At the r²SCAN on HSE06 geometries level, the O–vacancy complex (ON–VB) in zincblende BN (charge 0, spin 1, about C3v symmetry, nucleus: B with 4 N at 1.51 to 1.58 Å, 1.51 Å from the atom with the most spin, mean of 3 alike) shows a quadrupole coupling eQVzz/h of ¹¹B of -0.49 MHz and a net spin on the atom (in its Voronoi cell) of -0.009 electrons. At the r²SCAN on HSE06 geometries level, the B–Mg complex (BSi–MgSi) in 4H-SiC [P6<sub>3</sub>mc] (4H polytype, charge -1, spin 1, on the quasi-cubic site of Si and the quasi-cubic site of Si, about C1 symmetry, nucleus: B with 4 C at 1.67 to 1.78 Å, part of the defect, 1.67 Å from the atom with the most spin) (remark: the ground state is unsure; the sign means little, as η is near 1) shows a quadrupole coupling eQVzz/h of ¹¹B of -0.49 MHz.